{"formula": "a-InGaZnO4 obtained at a quenching rate of 3 K ps⁻¹", "case": "O atom (bonded to 3 In and 1 Ga at 2.02 to 2.29 Å), defect-free, melt-quenched sample 8", "xc": "r2SCAN with semicore states", "remark": "such values missed their lab check; a learned potential made the glass", "quadrupole coupling C_Q of ¹⁷O [MHz]": 3.19}